DFT results

crystal	functional	remark	result
amorphous Si55Y31Al14 oxynitride with 31% N	r2SCAN	a learned potential made the glass	calculated bandgap energy with band tails included 3.649 eV
melt-quenched amorphous Al₀.₅₅Si₀.₄₅O₀.₉₄N₀.₅₃	HSE06	a learned potential made the glass	calculated bandgap energy with band tails included 4.241 eV
melt-quenched amorphous Si₀.₇₉Al₀.₂₁O₁.₅₂N₀.₂₅	HSE06	a learned potential made the glass	calculated bandgap energy with band tails included 4.992 eV
melt-quenched amorphous Si₀.₅₉Sr₀.₂₈Al₀.₁₃O₁.₁₈N₀.₃₁	HSE06	a learned potential made the glass	calculated bandgap energy with band tails included 4.419 eV
melt-quenched amorphous Al₂O₃-doped SiO₂ (5.8 mol% Al₂O₃)	HSE06	a learned potential made the glass	calculated bandgap energy with band tails included 6.454 eV
melt-quenched amorphous Si₀.₇₄Ta₀.₁₉Y₀.₀₇O₁.₀₅N₀.₆₇	r2SCAN	a learned potential made the glass	calculated bandgap energy with band tails included 2.550 eV
melt-quenched amorphous Si₀.₆₃Ta₀.₃₇O₁.₈₁N₀.₂₅	HSE06	a learned potential made the glass	calculated bandgap energy with band tails included 3.931 eV
melt-quenched amorphous La₂O₃/Al₂O₃-doped SiO₂ (14.3 mol% La₂O₃ and 9.9 mol% Al₂O₃)	HSE06	a learned potential made the glass	calculated bandgap energy with band tails included 5.676 eV
melt-quenched amorphous Al₂O₃/Y₂O₃-doped SiO₂ (10.3 mol% Al₂O₃ and 4.6 mol% Y₂O₃)	HSE06	a learned potential made the glass	calculated bandgap energy with band tails included 5.983 eV
melt-quenched amorphous SiO₂-SrO-Al₂O₃ (25.1 mol% SrO and 4.7 mol% Al₂O₃, balance SiO₂)	HSE06	a learned potential made the glass	calculated bandgap energy with band tails included 5.586 eV
melt-quenched amorphous La₀.₄O₀.₆	r2SCAN	a learned potential made the glass	calculated energy gap including localized tail states 3.74 eV
melt-quenched amorphous Si₀.₆₄Sc₀.₂₂La₀.₁₄O₁.₁₇N₀.₄₃	HSE06	a learned potential made the glass	calculated bandgap energy with band tails included 4.405 eV
melt-quenched amorphous SiO₂-SrO-Sc₂O₃ (35.6 mol% SrO and 11.1 mol% Sc₂O₃, balance SiO₂)	HSE06	a learned potential made the glass	calculated bandgap energy with band tails included 5.487 eV
melt-quenched amorphous La₂O₃-Al₂O₃-SiO₂ (31.9 mol% Al₂O₃ and 23 mol% SiO₂, balance La₂O₃)	HSE06	a learned potential made the glass	calculated bandgap energy with band tails included 5.236 eV
melt-quenched amorphous Al₂O₃-Sc₂O₃-SiO₂ (22 mol% Sc₂O₃ and 16.5 mol% SiO₂, balance Al₂O₃)	HSE06	a learned potential made the glass	calculated bandgap energy with band tails included 5.401 eV
melt-quenched amorphous Sr₀.₄₉Si₀.₃₅La₀.₁Y₀.₀₆O₀.₉N₀.₃₅	HSE06	a learned potential made the glass	calculated bandgap energy with band tails included 3.312 eV
amorphous Si45Al38Sc17 oxynitride with 35% N	HSE06	a learned potential made the glass	calculated bandgap energy with band tails included 4.310 eV
amorphous Si55Al45 oxynitride with 10% N	HSE06	a learned potential made the glass	calculated bandgap energy with band tails included 4.995 eV
melt-quenched amorphous Si₀.₅₉Al₀.₂₉Y₀.₀₇Ti₀.₀₅O₁.₁₅N₀.₄₅	HSE06	a learned potential made the glass	calculated bandgap energy with band tails included 3.777 eV
melt-quenched amorphous Si₀.₇₃Y₀.₁₅Al₀.₁₂O₁.₀₃N₀.₅₆	HSE06	a learned potential made the glass	calculated bandgap energy with band tails included 4.550 eV
amorphous La40Si37Y17Ti6 oxynitride with 31% N	HSE06	a learned potential made the glass	calculated bandgap energy with band tails included 3.861 eV
melt-quenched amorphous Si₀.₉₁Mg₀.₀₉O₁.₄₉N₀.₂₈	r2SCAN	a learned potential made the glass	calculated bandgap energy with band tails included 4.173 eV
amorphous Si78Sc13Ti9 oxide	HSE06	a learned potential made the glass	calculated bandgap energy with band tails included 4.819 eV
melt-quenched amorphous SiO₂-SrO-TiO₂ (41 mol% SrO and 9 mol% TiO₂, balance SiO₂)	HSE06	a learned potential made the glass	calculated bandgap energy with band tails included 4.620 eV